Hf3ZrC4 in P4/mmm by r2SCAN-L (remark: doubtful: it includes the strain energy of another functional's geometry) -> E_f -1.10 eV atom⁻¹
CdBe3Te4 in I-42m by HSE06 -> E_f -0.47 eV atom⁻¹
NaBaAgSnSe4 in I-4 by mBEEF (remark: doubtful: it includes the strain energy of another functional's geometry) -> E_f -1.04 eV atom⁻¹
bismuth pyrotitanate in C2/m by LDA (remark: doubtful: it includes the strain energy of another functional's geometry) -> E_f -2.37 eV atom⁻¹
Mn2NiAl3 in P4/mmm by SevenNet-0 (machine-learned potential) -> E_f -0.42 eV atom⁻¹
Na5RuO4 in C2/m by r²SCAN -> E_f -1.47 eV atom⁻¹
Ca3Mg2Ag in P4/mmm by HSE06 (remark: doubtful: it includes the strain energy of another functional's geometry) -> E_f -0.12 eV atom⁻¹
V7Sn in I4/mmm by GGA-PBEsol -> E_f -0.04 eV atom⁻¹
Sr2Ni2SnSi3 in Cm by HSE06 (remark: doubtful: it includes the strain energy of another functional's geometry) -> E_f -0.47 eV atom⁻¹
BaPtZn in P-6m2 by MACE-MPA-0 (machine-learned potential) -> E_f -0.65 eV atom⁻¹
NaLi3PtO4 in Cm by r²SCAN -> E_f -1.45 eV atom⁻¹
Ag3Zn3Ga2 in C2/m by r²SCAN -> E_f 0.02 eV atom⁻¹
Mo4GaGeC2 in P-6m2 by r2SCAN+SOC (remark: doubtful: it includes the strain energy of another functional's geometry) -> E_f -0.12 eV atom⁻¹
Rh2Pt in Pnma by LDA (remark: doubtful: it includes the strain energy of another functional's geometry) -> E_f 0.00 eV atom⁻¹
Mg4BC in P3m1 by rSCAN (remark: doubtful: it includes the strain energy of another functional's geometry) -> E_f 0.07 eV atom⁻¹
Hf2CrN3 in Immm by N12 (remark: doubtful: it includes the strain energy of another functional's geometry) -> E_f -1.22 eV atom⁻¹
VWIrRh5 in Amm2 by rev-vdW-DF2 (remark: doubtful: it includes the strain energy of another functional's geometry) -> E_f -0.37 eV atom⁻¹
Ni7Al in I4/mmm by HSE06 (remark: doubtful: it includes the strain energy of another functional's geometry) -> E_f -0.25 eV atom⁻¹
Re2SSe3 in P-1, sheet, 1 layer by r2SCAN+D3(BJ) -> E_f -0.46 eV atom⁻¹
BaSrPt4GeSb3 in I212121 by GGA-PBEsol -> E_f -0.79 eV atom⁻¹
Ag2CuPS4 in Aem2 by HSE06 -> E_f -0.31 eV atom⁻¹
MgIr2Zn6 in R-3m by GGA-PBEsol -> E_f -0.18 eV atom⁻¹
VTeI in P21/m, two-dimensional (2D) nanosheet, 1 ML by rSCAN (remark: doubtful: it includes the strain energy of another functional's geometry) -> E_f -0.70 eV atom⁻¹
Ag2RhBr6 in P-31m, two-dimensional (2D) nanosheet, 1 ML by HSE06+D3(BJ) (remark: doubtful: it includes the strain energy of another functional's geometry) -> E_f -0.48 eV atom⁻¹